Simulation summary

crystal, symmetry, case, functional, result, experiment
Pt4Mg2Si, P4/mmm, (001) surface plane, r²SCAN, work function 5.19 eV, -
W4Mg2CuSbO16, P2/c, -, HSEsol, computed band gap 2.50 eV, -
Li4Sc7Zr10N19, P3m1, -, r²SCAN, net magnetic moment 0.00 μB per atom, -
AlInSe3, P61, -, HSE06, computed least direct gap 2.72 eV, -
Sn3Au2PtNa3, P-62m, (10-10) surface plane, r²SCAN, work function 3.15 eV, -
Cd2TlNaTe4, I-42m, -, r²SCAN+rVV10, net magnetic moment 0.00 μB per atom, -
MoSr3O6, P21/c, -, r²SCAN, net magnetic moment 0.00 μB per atom, -
La4Sb3Te, Pmmm, -, r²SCAN+rVV10, shear modulus 33 GPa; Young's modulus 84 GPa, -
KBaZrSbO6, P4/nmm, elements: metals, r²SCAN, energy of the cheapest swap of two unlike atoms 0.14 eV, -
half-Heusler PtSmSb, -, -, r²SCAN, shear modulus 48 GPa; Young's modulus 124 GPa, -
LiMo3Re3Te8, P1, -, HSE06, computed band gap 1.07 eV, -
Sb2O3, Cmcm, -, HSE06, computed band gap 3.78 eV, "Sb2O3 (senarmontite, Fd-3m): band gap 4.2 eV"
Pd3Au3Zn2Al4, P4/mmm, (101) surface, r²SCAN, surface energy 1.11 J/m², -
PdMg9Si10P20, I-4, -, r²SCAN, shear modulus 38 GPa; Young's modulus 98 GPa, -
InY2CsSe4, Pm, -, r²SCAN, binding energy of a hydrogen-like donor 94.2 meV; orbital radius of a hydrogen-like donor 6.2 Å; static permittivity that screens a point charge 12.7, -
La2LiSbO6, P21/c, -, r²SCAN, bulk modulus 98 GPa, -
Ag3Ca2SbO6, C2/m, -, HSE06, computed band gap 2.56 eV, -
Bi2Sr4O, I4mm, (001) surface plane, r²SCAN+rVV10, surface energy 0.49 J/m², -
Bi33GaIn34O, P1, -, r²SCAN, shear modulus 13 GPa; Young's modulus 33 GPa, -
RhY4Se3, Cmcm, (100) surface plane, r²SCAN, surface energy 0.77 J/m², -
GaCu22Ca6, Fm-3m, -, r²SCAN, net magnetic moment 0.00 μB per atom, -
Ti5Ge4, Pnma, (010) surface plane, PBEsol, work function 4.94 eV, -
PrFrF4, Pnma, -, r²SCAN+rVV10, density 6.79 g/cm³; energy above competing phases -9 meV/atom, -
ZrHf2LuN5, Cmc21, -, r²SCAN, electronic permittivity by r2SCAN 9.49, -
VBiPbO5, P-1, -, r²SCAN, net magnetic moment 0.00 μB per atom, -
AgAuSe, P21/m, -, r²SCAN, formation energy -0.10 eV per atom, -
Ta41Sb6Se10, C2, -, r²SCAN, net magnetic moment 0.00 μB per atom, -
BiAlAgY4Ca, Fmmm, -, PBEsol, bulk modulus 56 GPa, -
CuBa2O3, Immm, -, r²SCAN+U, formation energy -2.25 eV per atom, -
Pt6Co5Si, P4/mmm, -, r²SCAN, volume 13.5 Å³ per atom, -
Co2CrTiSi2, Pmn21, -, PBEsol, bulk modulus 200 GPa, -
AlCd2AgS4, I-42m, -, r²SCAN, computed least direct gap 1.85 eV, -